{"compound": "NaFe2PN4", "space_group": "Pmn21", "method": "DFT (r2SCAN)", "magnetic moment [μB per atom]": 0.0}
{"compound": "Ba3 O9 Tc2 Ti1", "space_group": "P63/mmc", "method": "DFT (r2SCAN)", "magnetic moment [μB per atom]": 0.0}
{"compound": "F6 Hg1 Re1", "space_group": "P4/m", "method": "DFT (r2SCAN)", "magnetic moment [μB per atom]": 0.0}
{"compound": "Nb1 Re1 Si1", "space_group": "Pnma", "method": "DFT-PBE", "magnetic moment [μB per atom]": 0.0}
{"compound": "Be1 Gd2 Ir3 Si4", "space_group": "P-4m2", "method": "DFT (r2SCAN)", "magnetic moment [μB per atom]": 0.0}
{"compound": "Os1 Ru1 Te4", "space_group": "P21/c", "method": "DFT (r2SCAN)", "magnetic moment [μB per atom]": 0.0}
{"compound": "Ba2 Be1 O3", "space_group": "Cmc21", "method": "DFT (r2SCAN)", "magnetic moment [μB per atom]": 0.0}
{"compound": "ilmenite-type NaMnCl3", "method": "r2SCAN+U+rVV10", "remark": "the magnetic order is undecided", "magnetic moment [μB per atom]": 0.0}